Simulation summary

tungsten disulfide, 2D form, in-plane strain: +2%, biaxial / DFT-PBEsol / vacuum work function: 5.69 eV
tetragonal ordered InP<sub>0.5</sub>As<sub>0.5</sub> (P-4m2) / DFT-PBEsol / polycrystalline shear modulus in the Voigt-Reuss-Hill approximation: 29.47 GPa / VRH Young's modulus: 76.21 GPa / C<sub>11</sub>: 107.3 GPa / C<sub>12</sub>: 28.68 GPa / C<sub>13</sub>: 48.39 GPa / C<sub>33</sub>: 86.69 GPa
rhombohedral sodium bismuth sulfide (R-3m), under 4.5 GPa / DFT-PBEsol / change in cell volume: -8.213 %
HfMo2N3 (C2/m), C2/m order with 33% unlike pairs / DFT-PBEsol / formation enthalpy: -0.89 eV/atom
PtNiAl2 (P21), +1.6% biaxial strain in the (010) plane / SCAN (remark: doubtful) / average DOS within approximately ±0.2 eV of the Fermi level: 0.197 states/eV per atom
orthorhombic lead tin fluoride (C222<sub>1</sub>), starting from the C2221 structure, form 1 / r²SCAN+rVV10 / length of lattice vector a: 7.029 Å / b: 7.121 Å / length of lattice vector c: 8.122 Å / crystal density: 6.566 g/cm³ / mean nearest-neighbour distance: 2.198 Å / minimum pair distance r<sub>min</sub> around Pb sites: 2.311 Å [experimental value: PbSnF4 (tetragonal, P4/nmm): density = 6.57 g/cm³ (X-ray density)]
cubic magnesium stannide, with the lattice vectors of Mg<sub>2</sub>Pb / DFT (LDA) (remark: doubtful) / average DOS within approximately ±0.2 eV of the Fermi level: 0.109 states/eV per atom
Ba2PbGeF12 (C2/m) / PW91 / mean atomic volume: 15.6 Å3/atom
monoclinic ordered Sn<sub>0.75</sub>Ge<sub>0.25</sub>O (Cm), [001] axis strained uniaxially by -1% / DFT (LDA) / calculated VBM–CBM gap: 0.50 eV
TiMoN2 (R-3m) / PET-OMAD-S (machine-learned potential) / softest optical mode frequency at q = 0 (negative if unstable): -73.75 1/cm
monoclinic YScN<sub>2</sub> (C2/m) / PET-OMat-S (machine-learned potential) / softest optical mode frequency at q = 0 (negative if unstable): 106.9 1/cm
AuInTe2 (P3m1) / DFT-PBEsol / average DOS within approximately ±0.2 eV of the Fermi level: 0.234 states/eV per atom
monoclinic Nb<sub>4</sub>TaVC<sub>2</sub>N<sub>4</sub> (Cm), [100] axis strained uniaxially by +1% / DFT-PBEsol / mean atomic volume: 10.5 Å3/atom
rhombohedral MgZnSn<sub>2</sub>O<sub>6</sub> (R3) / DFT (LDA) / formation enthalpy: -2.15 eV/atom
GeSi3O8 (C2), +1% biaxial strain in the (001) plane / LAK / electron effective mass: 0.53 m_0
hexagonal MoSSe (P-6m2) / r²SCAN+rVV10 (remark: doubtful: it includes the strain energy of another functional's geometry) / formation enthalpy: -0.88 eV/atom